Simulation summary

1. Y<sub>8</sub>Sb<sub>3</sub>PTe<sub>4</sub> (space group R-3m, no. 166): r2SCAN+rVV10 ΔE<sub>f</sub> -1.6 eV atom⁻¹
2. V (space group Im-3m, no. 229): r²SCAN ΔE<sub>f</sub> 0.0 eV atom⁻¹
3. Ni<sub>2</sub>Zn<sub>3</sub>In (space group P6/mmm, no. 191): r²SCAN real part ε<sub>1</sub> of the complex permittivity for 633 nm light 9.2, imaginary permittivity ε″ at 633 nm 14
4. Sc<sub>2</sub>NiPt<sub>2</sub>Cu (space group Ibam, no. 72): r²SCAN calculated bandgap 0.0 eV
5. Hf<sub>4</sub>Mn<sub>3</sub>Ru (space group P4/mmm, no. 123): r²SCAN DOS at the Fermi level (SOC included) 0.58 per eV per atom, binding energy per atom relative to free atoms (SOC included) 5.22 eV atom⁻¹
6. C12H24Cl2CuN4O18Sr2 (space group P-1): r2SCAN+rVV10 E above hull 131 meV per atom, atomization energy per atom 4.61 eV atom⁻¹, crystallographic density D<sub>x</sub> 2.15 g/cc
7. Ba<sub>2</sub>SrAlGe<sub>2</sub> (space group Ibam, no. 72): r²SCAN average Ba Bader charge 1.04 e, average Sr Bader charge 1.18 e, average Al Bader charge 1.21 e, average Ge Bader charge -2.24 e
8. Y<sub>5</sub>Ag<sub>4</sub>Ga (space group P4/mmm, no. 123): r²SCAN real part ε<sub>1</sub> of the complex permittivity for 633 nm light -3.4, imaginary permittivity ε″ at 633 nm 12
9. ScPt<sub>2</sub>In (space group Cmcm, no. 63): r²SCAN occupation n_5p per In atom 2.1, occupied In 5p band centre relative to E<sub>F</sub> -3.55 eV
10. Ba<sub>3</sub>CeAl<sub>2</sub>O<sub>8</sub> (space group P-3m1, no. 164): r2SCAN with spin–orbit coupling valence-band spin-splitting energy 0.00 meV, valence-band spin-splitting coefficient α 0.00 eV Å, CB spin splitting 0.00 meV, spin-splitting coefficient α for conduction electrons 0.00 eV Å
11. VOF<sub>3</sub> (space group Pc, no. 7): r2SCAN+rVV10 E above hull 18 meV per atom, atomization energy per atom 4.96 eV atom⁻¹, crystallographic density D<sub>x</sub> 3.37 g/cc; vs measured: VOF3 (phase not stated): density 2.459 g/cm³ (293 K, pycnometry)
12. Sr<sub>2</sub>Cu<sub>3</sub>ZnGa<sub>4</sub> (space group P-4m2, no. 115): r²SCAN ε<sub>2</sub>^inter(3 eV) 5.2, ε<sub>2</sub>^inter(5 eV) 5.8
13. CoMn3N4 (space group I-42m): r²SCAN L* 74, a* coordinate in CIELAB color space -3, colour coordinate b* -4, metric chroma C*<sub>ab</sub> 5
14. YScGa3 (space group Cmcm): r²SCAN bare Drude plasma energy 3.05 eV, lowest principal unscreened plasma frequency 2.09 eV, energy of the lowest plasmon mode 14.09 eV, −ε′/ε″ (633 nm) 0.11, solar absorptance α<sub>s</sub> (opaque) 48 %, VLT (10 nm film) 33 %
15. Pt<sub>2</sub>ZnAl (space group P4/mmm, no. 123): r²SCAN DOS at the Fermi level (SOC included) 0.22 per eV per atom, binding energy per atom relative to free atoms (SOC included) 4.67 eV atom⁻¹
16. Na3Mn2ScSe6 (space group C2/m): r²SCAN average Bader volume of Na 9.5 Å3, average Bader volume of Mn 11.5 Å3, average Bader volume of Sc 10.6 Å3, average Bader volume of Se 33.6 Å3